DFT results

We ran r2SCAN linear response, Monte Carlo on FeTlO₂ in R3̄c (transition: Néel) and found that its Néel temperature by linear response is 958 K.
We ran DFT-r2SCAN on Li<sub>2</sub>WAl in P4/nmm and found that its shear modulus is 28 GPa and its Young's modulus is 67 GPa.
We ran DFT-HSE06 on NaMnF3 in Cmcm and found that its calculated band gap is 5.0 eV.
We ran DFT-PBE on TaNbSi in Pnma and found that its magnetic moment is 0.0 μB per atom.